Calculated properties

* (001)-oriented rutile-type osmium dioxide surface, 9.6 Å slab: MACE-MPA-0 (machine-learned potential) surface energy 1.96 J/m²
* (11-20)-oriented Ru2PtNi surface (P3m1), 6.7 Å slab: DFT (PBEsol) surface energy 2.98 J/m²
* (001)-oriented orthorhombic dicalcium stannide surface, 14.4 Å slab: DFT (PBE) surface energy 0.95 J/m²
* rock-salt TiN (Fm-3m), (110) surface, 10.3 Å film: WC (remark: doubtful: it includes the strain energy of another functional's geometry) surface energy 3.12 J/m²